Within HSE03+SOC, In3Al4As4Sb3 [P1] is found to have a theoretical energy separation between the highest filled and lowest empty states of 0.018 eV.
Within LDA, a substitutional Sr impurity at the Rb site in Rb2CoS2 [Ibam] (substituted fraction x = 1/12) (remark: not the ground state) is found to have a theoretical energy separation between the highest filled and lowest empty states of 0.000 eV.
Within vdW-DF2, a substitutional Al impurity at the Mo site (site 2 of 2) in ordered W0.5Mo0.5S2 [R3m] (25% Al doping) is found to have a theoretical energy separation between the highest filled and lowest empty states of 0.000 eV.
Within HISS, O substituting for F in alpha-cristobalite BeF2 [P41212] (1 in 16) is found to have a theoretical energy separation between the highest filled and lowest empty states of 5.635 eV, a M_tot per cell of 1 Bohr magnetons and a largest atomic spin magnetic moment of 0.742 Bohr magnetons.
A substitutional Zn impurity at the In site (site 1 of 5) in In5Ga2P5As2 [Cm] (substituted fraction x = 1/15) was studied in GGA-PBEsol, where its theoretical energy separation between the highest filled and lowest empty states equals 0.000 eV.
A substitutional Ga impurity at the Cu site (site 1 of 2) in kesterite-type Cu2ZnSnSe4 (substituted fraction x = 1/8) was studied in r²SCAN, where its theoretical energy separation between the highest filled and lowest empty states equals 0.000 eV.
Ge2VF8 [C2/m] was studied in DD-RSH-CAM, where its theoretical energy separation between the highest filled and lowest empty states equals 4.505 eV and its largest atomic spin magnetic moment equals 0.872 Bohr magnetons.
A substitutional Fe impurity at the Mo site in C40 MoSi2 (substituted fraction x = 1/9) was studied in HSE12s, where its theoretical energy separation between the highest filled and lowest empty states equals 0.000 eV, its M_tot per cell equals 2 Bohr magnetons and its largest atomic spin magnetic moment equals 3.031 Bohr magnetons.
A substitutional Se impurity at the N site (site 1 of 5) in Ga8N5P3 [P3m1] (substituted fraction x = 1/15) was studied in r2SCAN+D4, where its theoretical energy separation between the highest filled and lowest empty states equals 0.000 eV.
A substitutional Pb impurity at the Mg site in EuMg2H6 [P4/mmm] (substituted fraction x = 1/8) was studied in r²SCAN (remark: doubtful), where its theoretical energy separation between the highest filled and lowest empty states equals 0.071 eV.
Within HSE, a neutral Sb-site vacancy (site 3 of 7) in InGa7PSb7 [Cm] (cell size N_atoms = 32) is found to have a theoretical energy separation between the highest filled and lowest empty states of 0.000 eV.
Sn substituting for Sb in SbAlTe3 [P-1] (1 in 6) was studied in GGA-PBEsol, where its theoretical energy separation between the highest filled and lowest empty states equals 0.000 eV.